Calculated properties

1. La<sub>3</sub>Ge<sub>2</sub>Si<sub>2</sub> [C2/m, no. 12]: DFT (r2SCAN) shear modulus 43.8 GPa, Young's modulus 109 GPa, Poisson ratio 0.24, density 5.85 g/cm³, hydrostatic bulk modulus 70.3 GPa, universal anisotropy index 0.64
2. Sr4Rh3O10 [I4/mmm]: DFT (r2SCAN) states at the Fermi level per eV per atom of its element (Sr 4d) 0.079, states at the Fermi level per eV per atom of its element (Rh 4d) 1.69, states at the Fermi level per eV per atom of its element (O 2p) 0.38
3. Mg<sub>5</sub>Zn<sub>3</sub> [P6<sub>3</sub>/mcm, no. 193]: DFT (r2SCAN) electrons per atom (filled shells, Zn 3d) 10, band centre from the Fermi level (filled shells, Zn 3d) -7.67 eV
4. SrPbTe<sub>2</sub> [P4/mmm, no. 123]: r2SCAN+rVV10 shear modulus 22.8 GPa, Young's modulus 57.5 GPa, Poisson ratio 0.26, density 6.40 g/cm³, hydrostatic bulk modulus 40.6 GPa, universal anisotropy index 2.2
5. Rb4Be3O5 [C2/c]: DFT (r2SCAN) theoretical least direct gap 3.73 eV
6. C13H8Cl4N2 [P-1]: r2SCAN+rVV10 distance to the next valence band 0.17 eV
7. CsBiZnF<sub>6</sub> [P-31c, no. 163]: r2SCAN shifted to the HSE06 gap + SOC refractive index at 589 nm (across c) 1.57, refractive index at 589 nm (along c) 1.53
8. Fr<sub>2</sub>CaCl<sub>4</sub> [I4/mmm, no. 139]: r2SCAN+rVV10 mean Bader charge (Fr) 0.88 e, mean Bader charge (Ca) 1.58 e, mean Bader charge (Cl) -0.84 e
9. NiRh<sub>4</sub>Pt<sub>3</sub> [I4/mmm, no. 139]: DFT (r2SCAN) site moments (Ni) 1.12 μB, site moments (Rh) 0.55 μB
10. antiperovskite Gd<sub>3</sub>AlC: DFT (r2SCAN) largest spin moment within a sphere 7.00 μB
11. Pd<sub>5</sub>AuAs [P4/mmm, no. 123]: DFT (r2SCAN) field gradient Vzz (As) 2.13 ×10²¹ V/m², field gradient's asymmetry (As) 0.00, quadrupole coupling size (As) 16.1 MHz, highest NQR line (As) 8.03 MHz
12. Ba<sub>2</sub>PdIn [R3m, no. 160]: r2SCAN+rVV10 quadrupole coupling size (In) 237 MHz, highest NQR line (In) 39.5 MHz
13. TlFe<sub>2</sub>PdBr<sub>8</sub> [Cm, no. 8]: r2SCAN+U+rVV10 sizes of spin moments (with spin-orbit coupling, Pd) 0.98 μB, net spin moment (with spin-orbit coupling) 7.00 μB per formula unit
14. Ag<sub>2</sub>CuSiSe<sub>4</sub> [I-4, no. 82]: DFT (r2SCAN) colour CIELAB (L*) 48, colour CIELAB (a*) -3, colour CIELAB (b*) -12, colour CIELAB (C*) 12
15. TmRu<sub>2</sub>Si<sub>2</sub> [I4/mmm, no. 139]: DFT (r2SCAN) field gradient Vzz (Ru) 6.31 ×10²¹ V/m², field gradient's asymmetry (Ru) 0.00, quadrupole coupling size (Ru) 70.2 MHz, highest NQR line (Ru) 21.0 MHz, field gradient Vzz (Si) 1.89 ×10²¹ V/m², field gradient's asymmetry (Si) 0.00
16. K<sub>2</sub>CuVCl<sub>6</sub> [C2, no. 5]: r2SCAN+U+rVV10 electrons per atom (filled shells, Cl 3p) 5.6, band centre from the valence band top (filled shells, Cl 3p) -3.42 eV